1. rhombohedral Li2MgC2O6 (space group R3), NM calculation: hybrid DFT (HSE06) E_form -1.98 eV per atom